According to PBE, Ca2CuSbO4 (space group P4/mmm, No. 123) (at a pressure of 15 GPa) has a volume of 12.2 Å³ per atom. At the PBEsol level, VRe3 (space group Cmmm, No. 65) shows a density of states within about 0.2 eV of the Fermi level of 0.915 states/eV per atom and a mean Fermi velocity of 5.272 10⁵ m/s. At the revPBE level, Li2Cr3NbO8 (space group R-3m) (on the lattice of Li2Ti3NbO8) shows a magnetic moment of 0.64 μB per atom. At the HSE06@PBE level, ordered SnSe1.25S0.75 (space group Cm, No. 8) (under uniaxial strain of +1.5% in the [001] direction) shows a theoretical band gap of 1.28 eV.